Computed values

At the r²SCAN+rVV10 level, (tert-butyl)phosphine adsorbed on H-passivated Si(110) with a single H bonded to every outermost Si atom (1.25 nm² cell) (remark: not checked against measurements) shows a molecular adsorption energy (negative if bound) of -0.29 eV.
At the DD-r²SCAN level, an iridium-for-aluminum substitution in wurtzite aluminum nitride in P63mc (in its lowest form at each charge) (remark: not checked against measurements) shows a transition level above valence band (+1/0) of 2.72 eV, a pressure coefficient of the transition level's height above the valence band (+1/0) of 8 meV/GPa and a pressure coefficient of the transition level's depth below the conduction band (+1/0) of 35 meV/GPa.
According to HSE06-D3(BJ)//r²SCAN+rVV10, the etch step *NH + HBr(g) → Br (on 1 Ga) + *NH-H (HBr splitting its H-Br bond) on GaN(10-10) with each surface Ga terminated by one F and each surface N by one H (0.99 nm² cell) (remark: not checked against measurements) has an activation barrier (from the adsorbed state) of 2.00 eV, a transition-state energy (relative to the separated reactants) of 1.48 eV and a reverse barrier of 0.65 eV.
According to optB88-vdW//rev-vdW-DF2, the loss of chlorine from Al(CH3CH(CH2)CH3)3Cl* to form Al(CH3CH(CH2)CH3)3* and Cl* on aluminum-terminated Al3Ta(110) (remark: the same calculation in rev-vdW-DF2 missed its lab check) has an activation barrier from the adsorbed reactant of 0.46 eV.
At the HSE level, Al on C's site in 3C-SiC in F-43m (charge +3, 2 unpaired electrons, Al relaxed off the site, like an interstitial beside a vacancy) (remark: its small supercell probably lowers the symmetry; from a small supercell, whose images affect the defect strongly) shows a distance from Al to C (the 3 nearest C among the neighbors of Al and of its starting site) of 2.06 Å, a stretching force constant between Al and C (the 3 nearest C among the neighbors of Al and of its starting site) of 4.8 eV/Å², a distance from Al to Si (the 3 nearest Si among the neighbors of Al and of its starting site) of 2.27 Å, a stretching force constant between Al and Si (the 3 nearest Si among the neighbors of Al and of its starting site) of 11.3 eV/Å², a distance from Al to Si (the 4th nearest Si among the neighbors of Al and of its starting site) of 3.46 Å and a stretching force constant between Al and Si (the 4th nearest Si among the neighbors of Al and of its starting site) of 0.4 eV/Å².
According to ωB97M-V//ωB97X-D3(BJ), the gas-phase dissociation BCl(OiPr)⁺ → BCl⁺ + OiPr (remark: not checked against measurements) has a dissociation energy at 0 K of 7.91 eV.
According to HSE, H interstitial near the m-ZrO2(001)/a-SiO2 interface (6.3 Å into the amorphous SiO2 from interface 1, bonded to 1 O at charge +1, bonded to 1 Si at charge -1) (remark: one site in one model; its depth differs with its charge; this method missed its lab check; includes rebonding) has a mass-weighted displacement ΔQ between the charge states (+1/-1) of 8.7 amu^½ Å.
According to harmonic transition-state theory on r²SCAN+rVV10//rev-vdW-DF2, the SiCl2I2* → SiCl2I* + I* step on the Ni-terminated δ-Ni2Si(100) slab (axes b < a < c) (remark: the same calculation in rev-vdW-DF2 missed its lab check on barriers; a bond is so stretched that an adsorbate may be little more than its pieces; the barrier may be too low, as DFT didn't follow the whole path) has a log10 of the backward rate constant in s⁻¹ (300 °C, per site at unit coverages) of -8.4.
At the HSE06 on r²SCAN geometries level, an H atom (neighbours In at 1.75 Å (which has 4 O); nearest O at 2.45 and 2.70 Å) at interstitial H (charge -1; as H on metal; nearest metals In at 1.7 Å, Ga at 2.5 Å, Ga at 2.6 Å, Zn at 3.2 Å and Ga at 3.3 Å) in amorphous In-Ga-Zn oxide (In:Ga:Zn = 2:2:1) (remark: such values missed their lab check, which had only other elements; a learned potential made the glass; usually not the lowest form at this charge; includes a lasting rearrangement of the glass) shows a quadrupole coupling C_Q of ²H of 0.061 MHz and a field-gradient asymmetry η of 0.10.
At the optB88-vdW//r²SCAN+rVV10 level, 1,2,4-triazole adsorbed on bare W(110) surface (1.13 nm² cell) (remark: not checked against measurements) shows a molecular adsorption energy (negative if bound) of -2.04 eV.
At the PBE0-D3(BJ) level, the gas-phase reaction In(iBu)3 → InH(iBu)2 + Me2C=CH2 (remark: not checked against measurements) shows a reaction enthalpy at 298 K of 90.3 kJ/mol and a reaction entropy at 298 K and 1 bar of 166 J/(mol K).
At the ωB97X-D3(BJ) level, gaseous SiEt(NMe2)2 (name: bis(dimethylamido)(ethyl)silicon) shows a Si-C distance (center to ligand) of 1.896 Å, a Si-N distance (center to ligand) of 1.732 Å, a smallest C-Si-N angle of 108 degrees, a largest C-Si-N angle of 113 degrees and a N-Si-N angle of 106 degrees.
According to a collision-limit estimate on PBE0-D3(BJ) with Lindemann falloff, the gas-phase reaction Ir(acac)(CO)2 → Ir(acac)(CO) + CO (acac: acetylacetonate) (remark: not checked against measurements) has a log10 of an upper bound on the rate constant in s⁻¹ (300 °C, in 100 Pa of N2) of -9.0.
At the rev-vdW-DF2//r²SCAN+rVV10 level, AlCl3(ads) on β-Si3N4(10-10), surface termination 4.5 NH2/nm² + 4.5 NH/nm² (coverage 0.76 per nm², intact) (remark: not checked against measurements; counts from the monomer, though the vapour can be largely dimers) shows an adsorption energy (negative if bound) of -2.48 eV.
According to PBEsol ΔSCF on HSE06 geometries, an O atom (bonded to 3 Al at 1.78 to 1.84 Å; 5.0 Å into the amorphous Al2O3 from the interface) in a stack of amorphous Al2O3 on ZnO(11-20) (remark: atoms' shifts narrowly missed their lab check; one small model of the interface; includes this model's interface dipole) has a core-level O 1s binding-energy shift (relative to the mean line inside the ZnO) of 0.03 eV, an initial-state part of the O 1s shift (relative to the mean line inside the ZnO) of -1.30 eV and a final-state (screening) part of the O 1s shift (relative to the mean line inside the ZnO) of 1.33 eV.
At the GGA-PBEsol level, t-ZrO2:Y (P42/nmc) with 6.25% Y on the cation sublattice and 1.56% charge-compensating V_O on the O sublattice (clamped to the polar phase's (001) plane at -1% biaxial strain, in its own lowest orientation, one quasi-random Zr30Y2O63 cell) (remark: the same calculation in r2SCAN+rVV10 missed its lab check) shows a mean static permittivity (at fixed strain) of 42.1, a static permittivity normal to the film (at fixed strain, with its fourfold axis in the film's plane) of 54.1, a lowest principal static permittivity (at fixed strain) of 21.8, a middle principal static permittivity (at fixed strain) of 48.5 and a highest principal static permittivity (at fixed strain) of 55.8.
At the rev-vdW-DF2 level, Cp adsorbed on N/Ti-terminated TiN(100) shows a shortest bond from adsorbate C to surface Ti of 2.66 Å and a longest C-C bond length within the adsorbate of 1.43 Å.
According to optB88-vdW//rev-vdW-DF2, RhCp(CO)2 adsorbed on Rh(111) precovered with 10.2 O per nm² (1.57 nm² cell) (remark: the same calculation in rev-vdW-DF2 missed its lab check on clean surfaces) has an adsorption energy (negative if bound) of -2.33 eV.
At the PBEsol on rescaled r²SCAN geometries level, a freestanding [0001]-oriented nanowire, 0.8 nm in diameter, of Ru (ruthenium) in P63/mmc (16 atoms per repeat) shows a density of states at the Fermi level of 1.71 states/(eV atom).
At the PBEsol (partly with r²SCAN force constants) + T-matrix and Boltzmann transport level, Se on O's site in wurtzite ZnO in P63mc (neutral, 1e20 defects/cm³) (remark: the same calculation in r2SCAN missed its lab check) shows a lattice thermal conductivity at 300 K (perpendicular to c) of 28.6 W/(m K) and a lattice thermal conductivity at 300 K (along c) of 32.7 W/(m K).
At the scalar-relativistic ωB97M-V level, the Be + Ca system (two neutral atoms in free space) (lowest electronic state found, relative to the separate atoms) (remark: not checked against measurements) shows an interaction energy (0.7 Å apart) of 101.5 eV, an interaction energy (0.8 Å apart) of 66.35 eV, an interaction energy (0.9 Å apart) of 43.17 eV, an interaction energy (1 Å apart) of 28.44 eV, an interaction energy (1.1 Å apart) of 19.29 eV and an interaction energy (1.2 Å apart) of 13.66 eV.
According to r²SCAN, a Zn atom (bonded to 4 O; to 5 O without the defect; 2.35 Å from the defect) at an O vacancy (charge 0; the missing O was bonded to 1 In, 1 Ga and 2 Zn; nearest metals Ga at 1.7 Å, Zn at 1.7 Å, In at 1.8 Å, Zn at 2.3 Å and In at 3.4 Å) in amorphous phase of In-Ga-Zn-O with 1:1:2 cation stoichiometry (remark: such values missed their lab check; a learned potential made the glass) has a quadrupole coupling C_Q of ⁶⁷Zn of 28.1 MHz and a field-gradient asymmetry η of 0.37.
At the PBEsol (partly with r²SCAN force constants) + T-matrix and Boltzmann transport level, a chromium-for-zinc substitution in ZnInGaO4 (indium gallium zinc oxide) in R3m (ordered model, charge +2, 2 unpaired electrons, no free-carrier scattering, averaged over directions) (remark: the same calculation in r2SCAN missed its lab check on dopants that give free carriers; the defect's scattering is probably a little low; leaves out scattering by the defect's spin or reorientation; the real, disordered material conducts heat much less well) shows a lattice thermal conductivity at 300 K (1e17 defects/cm³) of 23.2 W/(m K), a lattice thermal conductivity at 300 K (1e18 defects/cm³) of 23.2 W/(m K), a lattice thermal conductivity at 300 K (1e19 defects/cm³) of 22.7 W/(m K), a lattice thermal conductivity at 300 K (1e20 defects/cm³) of 19.8 W/(m K) and a lattice thermal conductivity at 300 K (1e21 defects/cm³) of 12.4 W/(m K).
At the r²SCAN-D4//PBE0-D3(BJ) level, the gas-phase reaction VOCl3 + HF → VOFCl2 + HCl (remark: not checked against measurements; the barrier from the reactants' complex may be much higher) shows an activation enthalpy at 298 K (one step, from separated reactants) of 29.8 kJ/mol.